Computed values

crystal & space group & method & remark & energy of mixing from In4GaAs5 and Al4GaAs5 in the R3m structure [meV/atom] \\
\hline
monoclinic ordered Al$_{0.4}$In$_{0.4}$Ga$_{0.2}$As & Pm & PBE+D3(BJ) & doubtful: it includes the strain energy of another functional's geometry & 6.858 \\